SiClI3 adspecies on the Si termination of NiSi2(111) by rev-vdW-DF2 => r(Cl–Si) within the adsorbate 2.06 Å, r(Si–I) within the adsorbate 2.46 Å
SiClI3/PtSi(011), Si-terminated, axes b < a < c by rev-vdW-DF2 (remark: a pose with a barely broken bond is lower; some starts fell apart, so it may be short-lived) => r(Cl–Si) within the adsorbate 2.06 Å, longest intra-adsorbate Si-I bond length 2.47 Å